Simulation summary

Formula  Case  Theory  Remark  Result
wurtzite-type Al0.67Sc0.33N with magnesium substituted on 4.17% and titanium on 4.17% of the cation sites  zero stress, single Al28Sc16Ti2Mg2N48 SQS, homogeneous polarization switching via the nonpolar h-BN-like phase  DFT (LDA)  not checked against measurements  ferroelectric switching barrier 23.6 meV per formula unit; end-point energy difference of the switching path (final minus initial) at fixed dopant arrangement 7.1 meV per formula unit; spontaneous polarisation along c, taken as half the switched charge 102.6 μC/cm2
polar orthorhombic (Pca21) HfO2 with Sc on 6.25% of the cation sites and compensating vacancies on 1.56% of the O sites  (111) film at -1% biaxial strain, one quasi-random Hf30Sc2O63 cell, uniform polarization reversal with oxygen crossing the cation planes, through Pbcm  r2SCAN+rVV10  not checked against measurements  ferroelectric switching barrier 162.4 meV per formula unit; end-point energy difference of the switching path (final minus initial) at fixed dopant arrangement 4.7 meV per formula unit; spontaneous polarisation along c, taken as half the switched charge 66.8 μC/cm2; out-of-plane Ps 39.3 μC/cm2
La,F-codoped polar orthorhombic Hf0.5Zr0.5O2 (Pca2₁) with La on 3.12% of cation sites and F on 1.56% of anion sites  zero stress, single Zr16Hf15LaO63F SQS cell, homogeneous polarization switching with polar and spacer layers interchanged  DFT-PBEsol  not checked against measurements; another path to the same state is lower  ferroelectric switching barrier 89.9 meV per formula unit
wurtzite-type AlN with zinc substituted on 16.7% and silicon on 16.7% of the cation sites  (0001) thin film, in-plane biaxial strain +3%, one Al32Zn8Si8N48 quasirandom supercell, homogeneous ferroelectric switching along the path through the planar h-BN-like configuration  r2SCAN+rVV10  not checked against measurements  ferroelectric switching barrier 320.5 meV per formula unit; end-point energy difference of the switching path (final minus initial) at fixed dopant arrangement -0.2 meV per formula unit; spontaneous polarisation along c, taken as half the switched charge 125.3 μC/cm2
vacancy-compensated, anion-doped Pca2₁ Hf0.5Zr0.5O2 with N on 3.12% of anion sites and 1.56% of O sites empty  ε = +2% (biaxial), (111) film, Hf16Zr16O61N2 SQS supercell, uniform P reversal, oxygen moving across the cation planes via a Pbcm structure  DFT (r2SCAN)  not checked against measurements  ferroelectric switching barrier 186.2 meV per formula unit; end-point energy difference of the switching path (final minus initial) at fixed dopant arrangement 11.8 meV per formula unit; spontaneous polarisation along c, taken as half the switched charge 71.9 μC/cm2
polar orthorhombic (Pca21) HfO2 with Sn on 6.25% of the cation sites  ε = +2% (biaxial), (001) film, Hf30Sn2O64 SQS supercell, uniform P reversal, oxygen moving across the cation planes via a Pbcm structure  DFT (r2SCAN)  not checked against measurements  ferroelectric switching barrier 197.8 meV per formula unit; end-point energy difference of the switching path (final minus initial) at fixed dopant arrangement 0.2 meV per formula unit; spontaneous polarisation along c, taken as half the switched charge 77.0 μC/cm2
polar orthorhombic ZrO2 (space group Pca2_1) with 3.12% of the cations replaced by Ga and 3.12% by V  zero stress, single Zr30GaVO64 SQS cell, homogeneous polarization switching with polar and spacer layers interchanged  DFT-PBEsol  not checked against measurements  ferroelectric switching barrier 19.9 meV per formula unit; end-point energy difference of the switching path (final minus initial) at fixed dopant arrangement -0.6 meV per formula unit; spontaneous polarisation along c, taken as half the switched charge 47.4 μC/cm2
vacancy-compensated Mg-doped Pca2₁ ZrO2, Mg on 6.25% of cation sites and vacancies on 3.12% of O sites  (001) film, 0% biaxial strain, Zr30Mg2O62 SQS cell, homogeneous polarization switching via the tetragonal phase  r2SCAN+rVV10  not checked against measurements; the polar phase is strongly distorted; probably an upper bound  ferroelectric switching barrier 15.1 meV per formula unit
wurtzite AlN with substitutional Mg on 12.5% of cations, charge-compensated by N vacancies on 4.17% of the N sublattice  zero pressure, single Al42Mg6N46 SQS realization, lowest switching path found with all atoms free to move independently, 48 f.u.  DFT (LDA)  not checked against measurements  ferroelectric switching barrier 73.1 meV per formula unit
wurtzite GaN with Be on 25% of the cation sites and Si on 25% of the cation sites  stress-free, one quasi-random Ga24Be12Si12N48 cell, uniform polarization reversal through the layered hexagonal structure  r2SCAN+rVV10  not checked against measurements  ferroelectric switching barrier 487.5 meV per formula unit; end-point energy difference of the switching path (final minus initial) at fixed dopant arrangement -1.1 meV per formula unit; spontaneous polarisation along c, taken as half the switched charge 147.1 μC/cm2
wurtzite Al0.75Sc0.25N with O on 6.25% of the anion sites and compensating vacancies on 2.08% of the cation sites  (0001) film at +2% biaxial strain, one quasi-random Al35Sc12N45O3 cell, uniform polarization reversal through the layered hexagonal structure  DFT (r2SCAN)  not checked against measurements  ferroelectric switching barrier 171.8 meV per formula unit; end-point energy difference of the switching path (final minus initial) at fixed dopant arrangement 9.7 meV per formula unit
vacancy-compensated Be-doped Pca2₁ ZrO2, Be on 3.12% of cation sites and vacancies on 1.56% of O sites  (111) film, equibiaxial strain +2%, one SQS realization (Zr31BeO63), lowest unconstrained path found for polarization switching in 32 f.u.  DFT-PBEsol  not checked against measurements  ferroelectric switching barrier 13.3 meV per formula unit
wurtzite-type AlN with lithium substituted on 8.33% and silicon on 16.7% of the cation sites  zero pressure, single Al36Si8Li4N48 SQS realization, lowest switching path found with all atoms free to move independently, 48 f.u.  r2SCAN+rVV10  not checked against measurements  ferroelectric switching barrier 92.2 meV per formula unit
wurtzite-structure GaN with 8.33% of its cation sites occupied by In  (0001) thin film, in-plane biaxial strain 0%, one Ga44In4N48 quasirandom supercell, homogeneous ferroelectric switching along the path through the planar h-BN-like configuration  r2SCAN+rVV10  not checked against measurements  ferroelectric switching barrier 568.3 meV per formula unit; end-point energy difference of the switching path (final minus initial) at fixed dopant arrangement 0.0 meV per formula unit; spontaneous polarisation along c, taken as half the switched charge 131.4 μC/cm2
polar orthorhombic (Pca21) HfO2 with S on 3.12% of the anion sites  stress-free, Hf32O62S2 cell, uniform polarization reversal through the tetragonal structure  DFT (LDA)  not checked against measurements; the tetragonal structure is distorted  ferroelectric switching barrier 106.2 meV per formula unit; end-point energy difference of the switching path (final minus initial) at fixed dopant arrangement 0.0 meV per formula unit; spontaneous polarisation along c, taken as half the switched charge 62.0 μC/cm2
ZrO2 in the polar orthorhombic Pca2_1 structure with Y replacing 3.12% and Gd replacing 3.12% of the cations, charge-balanced by vacancies on 1.56% of the O sites  zero external stress, single Zr30YGdO63 SQS cell, concerted ferroelectric switching via tetragonal geometry  r2SCAN+rVV10  not checked against measurements  ferroelectric switching barrier 32.8 meV per formula unit; end-point energy difference of the switching path (final minus initial) at fixed dopant arrangement 17.2 meV per formula unit; spontaneous polarisation along c, taken as half the switched charge 47.8 μC/cm2
wurtzite-type ZnO with lithium substituted on 8.33% and boron on 8.33% of the cation sites  zero pressure, single Zn40Li4B4O48 SQS realization, lowest switching path found with all atoms free to move independently, 48 f.u.  r2SCAN+rVV10  not checked against measurements  ferroelectric switching barrier 60.7 meV per formula unit
wurtzite-type GaN with zinc substituted on 8.33% and hafnium on 8.33% of the cation sites  (0001) film, equibiaxial strain -2%, one SQS realization (Ga40Zn4Hf4N48), lowest unconstrained path found for polarization switching in 48 f.u.  DFT (r2SCAN)  not checked against measurements  ferroelectric switching barrier 108.7 meV per formula unit
polar orthorhombic (Pca21) ZrO2 with Mg on 6.25% of the cation sites and Mo on 6.25% of the cation sites  stress-free, one quasi-random Zr28Mg2Mo2O64 cell, uniform polarization reversal through the tetragonal structure  DFT-PBEsol  not checked against measurements  ferroelectric switching barrier 24.8 meV per formula unit; end-point energy difference of the switching path (final minus initial) at fixed dopant arrangement -0.9 meV per formula unit; spontaneous polarisation along c, taken as half the switched charge 53.5 μC/cm2
polar orthorhombic Hf0.5Zr0.5O2 (space group Pca2_1) with 12.5% of the cations replaced by Al and 6.25% by Mo  stress-free, one Hf13Zr13Al4Mo2O64 SQS, homogeneous ferroelectric reversal, oxygen shifting across the cation planes via the Pbcm phase  DFT-PBEsol  not checked against measurements  ferroelectric switching barrier 157.5 meV per formula unit; end-point energy difference of the switching path (final minus initial) at fixed dopant arrangement 2.5 meV per formula unit; spontaneous polarisation along c, taken as half the switched charge 81.6 μC/cm2
polar orthorhombic (Pca21) HfO2 with La on 6.25% of the cation sites and compensating vacancies on 1.56% of the O sites  (111) film at -1% biaxial strain, one quasi-random Hf30La2O63 cell, lowest unconstrained path found for polarization reversal in 32 formula units  DFT-PBEsol  not checked against measurements  ferroelectric switching barrier 38.9 meV per formula unit
polar orthorhombic Hf0.5Zr0.5O2 (space group Pca2_1) with 3.12% of the cations replaced by Zn and 3.12% by W  stress-free, one Hf15Zr15ZnWO64 SQS, homogeneous ferroelectric reversal, oxygen shifting across the cation planes via the Pbcm phase  r2SCAN+rVV10  not checked against measurements  ferroelectric switching barrier 144.2 meV per formula unit; end-point energy difference of the switching path (final minus initial) at fixed dopant arrangement 0.1 meV per formula unit; spontaneous polarisation along c, taken as half the switched charge 68.5 μC/cm2
polar orthorhombic Hf0.5Zr0.5O2 (space group Pca2_1) with 6.25% of the cations replaced by Y and 6.25% by Ta  ε = +2% (biaxial), (001) film, Hf14Zr14Y2Ta2O64 SQS supercell, uniform P reversal, oxygen moving across the cation planes via a Pbcm structure  DFT (LDA)  not checked against measurements  ferroelectric switching barrier 141.9 meV per formula unit; end-point energy difference of the switching path (final minus initial) at fixed dopant arrangement 0.0 meV per formula unit; spontaneous polarisation along c, taken as half the switched charge 68.4 μC/cm2
vacancy-compensated Mg-doped Pca2₁ Hf0.5Zr0.5O2, Mg on 6.25% of cation sites and vacancies on 3.12% of O sites  (001) film, equibiaxial strain -2%, one SQS realization (Hf15Zr15Mg2O62), lowest unconstrained path found for polarization switching in 32 f.u.  r2SCAN+rVV10  not checked against measurements  ferroelectric switching barrier 27.9 meV per formula unit